Computed values

With LDA, we obtain for HfSi2 [No. 191] a formation energy per atom of -0.23 eV/atom.
With PBEsol, we obtain for AlInAs2 [P-3m1] (remark: doubtful: it includes the strain energy of another functional's geometry) a formation energy per atom of 0.09 eV/atom.
Calculations on Nb2S3Se [No. 6] with vdW-DF2 yield a formation energy per atom of -1.22 eV/atom.
Calculations on HfTi3O8 [No. 12] with LAK (remark: doubtful: it includes the strain energy of another functional's geometry) yield a formation energy per atom of -3.52 eV/atom.
With WC, we obtain for Co3IrSi4 [No. 146] (remark: doubtful: it includes the strain energy of another functional's geometry) a formation energy per atom of -0.63 eV/atom.
With PBE+D3(BJ), we obtain for Cs5SeCl3 [No. 189] (remark: doubtful: it includes the strain energy of another functional's geometry) a formation energy per atom of -1.54 eV/atom.
With PET-MAD-S 1.6 (machine-learned potential), we obtain for MgGePb2N4 [I-4] a formation energy per atom of 0.11 eV/atom.
As measured, MgO2 (Pa-3) has a formation enthalpy of -148.9 kcal/mol, or -2.152 eV/atom (298 K). Calculations on MgO2 [P42/mnm] with PBE yield a formation energy per atom of -0.84 eV/atom.
With PBE, we obtain for Sn2C3Si3 [P3m1] a formation energy per atom of 0.56 eV/atom.
Calculations on TiZrTaNbS8 [No. 10] with PBEsol (remark: doubtful: it includes the strain energy of another functional's geometry) yield a formation energy per atom of -1.28 eV/atom.
Calculations on Ta2NbN3 [No. 143] with SevenNet-0 (machine-learned potential) yield a formation energy per atom of -0.96 eV/atom.
Calculations on beta-NiZn [Pm-3m] with r²SCAN yield a formation energy per atom of -0.24 eV/atom.
Calculations on SrBVO5 [No. 152] with PBE+U yield a formation energy per atom of -2.88 eV/atom.
With PBEsol, we obtain for Hf2GeSiO8 [No. 65] a formation energy per atom of -2.86 eV/atom.
Calculations on HfZr2TiO8 [No. 25] with PBE yield a formation energy per atom of -3.29 eV/atom.
Calculations on Y3ScO6 [R3] with PBE yield a formation energy per atom of -3.53 eV/atom.
Calculations on NbP [No. 109] with PET-OMAD-S (machine-learned potential) yield a formation energy per atom of -1.10 eV/atom.
Experimentally, TaN (phase not stated) has a formation enthalpy of -58.2 kcal/mol, or -1.26 eV/atom (298 K). With PW91, we obtain for ε-TaN [No. 189] a formation energy per atom of -1.24 eV/atom.
Calculations on In6AlSb7 [No. 146] with r²SCAN (remark: doubtful: it includes the strain energy of another functional's geometry) yield a formation energy per atom of -0.24 eV/atom.
With PBE, we obtain for Sr2ZrRuO6 [No. 87] a formation energy per atom of -2.55 eV/atom.
With PBE, we obtain for CdLu2S4 thiospinel (remark: doubtful: it includes the strain energy of another functional's geometry) a formation energy per atom of -1.66 eV/atom.
With PET-OMat-S (machine-learned potential), we obtain for Sc3GaN4 [No. 123] a formation energy per atom of -1.45 eV/atom.
Calculations on HfTiSiGe [Pmm2] with PET-OMAD-S (machine-learned potential) yield a formation energy per atom of -0.53 eV/atom.
Calculations on HfZr3S8 [No. 121] with r²SCAN (remark: doubtful: it includes the strain energy of another functional's geometry) yield a formation energy per atom of -1.59 eV/atom.
Calculations on Si3C2Ge [Cm] with vdW-DF-cx (remark: doubtful: it includes the strain energy of another functional's geometry) yield a formation energy per atom of 0.16 eV/atom.
With PET-OMat-S (machine-learned potential), we obtain for LaNi2Si [No. 166] a formation energy per atom of -0.66 eV/atom.
Calculations on BaSrZr2O6 [No. 123] with PBE (remark: doubtful) yield a formation energy per atom of -3.27 eV/atom.
With LDA, we obtain for MoPd2NiGe2 [No. 115] (remark: doubtful: it includes the strain energy of another functional's geometry) a formation energy per atom of -0.17 eV/atom.
Calculations on Ti3C2Al [No. 194] with r²SCAN yield a formation energy per atom of -0.92 eV/atom.
With PBE+U, we obtain for Mg3MnCr8O16 [No. 8] a formation energy per atom of -2.56 eV/atom.
Calculations on CdZn3S4 [No. 156] with PBEsol yield a formation energy per atom of -0.76 eV/atom.
Calculations on GdNd3Fe3Si8 [No. 25] with PBE+U yield a formation energy per atom of -0.57 eV/atom.